First-principles data

DFT-PBEsol predicts that Rb2ZrBr6 (Fm-3m, #225) (remark: without LO-TO splitting) has a highest zone-center phonon of 227 cm⁻¹. DFT-r2SCAN predicts that Zr2P2O (C2/m, #12) (-1% biaxial strain in the (100) plane) (remark: without LO-TO splitting) has a highest zone-center phonon of 599 cm⁻¹. DFT-r2SCAN gives MgAs2O6 (P-31m) (-0.8% uniaxial strain along [11-20]) (remark: without LO-TO splitting) a highest zone-center phonon of 757 cm⁻¹. DFT-HSE06 predicts that ordered Sc0.5In0.5WN3 (Pm, #6) (-1% biaxial strain in the (100) plane) (remark: without LO-TO splitting) has a highest zone-center phonon of 1010 cm⁻¹. DFT-r2SCAN predicts that KAuICl (R3m, #160) (remark: without LO-TO splitting) has a highest zone-center phonon of 307 cm⁻¹. PET-OMat-S (machine-learned potential) predicts that tricobalt nitride (Co3N) (P6322, #182) (-2.25% biaxial strain in the (11-20) plane) (remark: without LO-TO splitting) has a highest zone-center phonon of 584 cm⁻¹. PET-OMAD-S (machine-learned potential) gives ZrNbTa2Ge2 (P4mm, #99) (remark: without LO-TO splitting) a highest zone-center phonon of 255 cm⁻¹. SOGGA predicts that Ca2H3Br (P-3m1, #164) (remark: without LO-TO splitting) has a highest zone-center phonon of 1065 cm⁻¹.